Calculated properties

r²SCAN run on B2 Be2 O5 (space group C2/c) finished: bulk modulus K = 73 GPa
r²SCAN run on CaThB4C2 (space group R-3m), (0001) surface finished: vacuum work function = 2.5 eV
r2SCAN+rVV10 run on K1 N2 Ta1 (space group R-3m) finished: density = 7.61 g/cm³, energy relative to the most stable decomposition products = 59 meV atom⁻¹, crystal binding energy relative to isolated atoms = 5.79 eV/atom
r²SCAN run on Ti6TaZn3Ga18 (space group R-3), (0001) surface (remark: on (0001), next to Ga and Ta) finished: r²SCAN co-adsorption energy of adjacent H2 fragments = -0.21 eV
HSE06 run on Li1 O13 Sn3 Ta1 Zr2 (space group P2_1) finished: calculated band gap E_g = 5.3 eV
r2SCAN+rVV10 run on β-Zn(OH)Cl finished: density = 3.68 g/cm³, energy relative to the most stable decomposition products = -23 meV atom⁻¹, crystal binding energy relative to isolated atoms = 3.44 eV/atom
r2SCAN+U run on NaCrMo2O8 (space group C2/c) finished: largest atomic magnetic moment = 2.38 μ_B, μ_0M = 0.00 T, lowest energy among non-FM spin configurations, referenced to FM = -4 meV per magnetic atom
r2SCAN+U run on Ge2 O6 Sn1 (space group P4_2/mnm) finished: density = 6.51 g/cm³
r²SCAN run on LiZnGe3N5 (space group P21) finished: total magnetic moment per atom = 0.0 μB per atom
r²SCAN run on ordered Ta0.5Nb0.5C (space group I4_1/amd), (100) slab finished: vacuum work function = 3.6 eV
r²SCAN run on Cu4 Ga1 O8 Sc3 (space group P6_3/mmc) finished: total magnetic moment per atom = 0.0 μB per atom
r²SCAN run on Nb2SnC (space group P-3m1) finished: density = 7.71 g/cm³, energy relative to the most stable decomposition products = 108 meV atom⁻¹, crystal binding energy relative to isolated atoms = 6.31 eV/atom, Fermi-level density of states = 0.40 per eV per atom; vs measured: Nb2SnC (P63/mmc): density 8.4 g/cm³ (theoretical density from lattice parameters)
HSE06 run on Ge1 O15 Sn12 Sr4 (space group P3) finished: total magnetic moment per atom = 0.0 μB per atom
LDA run on Ge2 Sc1 (space group Cmcm), (130) slab finished: vacuum work function = 4.3 eV
r2SCAN+rVV10 run on Cr22 O72 P1 Re1 (space group Pm) finished: total magnetic moment per atom = 0.0 μB per atom
r²SCAN run on ordered LiBa0.5Sr0.5GaN2 (space group P2_1) finished: atomic volume = 14 Å³/atom